Calculated properties

pristine β-Ga2O3(010), surface Ga atom (bonded to 3 O, and to N of the adsorbate; level with the adsorbate-free surface's top heavy atom) beside the adsorbed product of the step NH3 → NH2* + H* (NH3 dissociates at a bond to H), surface concentration Γ = 0.73 nm⁻²; PBEsol ΔSCF on r2SCAN+rVV10 geometries (remark: its lab check passed, but had no case like this; the surface is metastable, as it has a lower form; the product may have lower forms); Ga 2p3/2 binding energy shift relative to the substrate peak -0.01 eV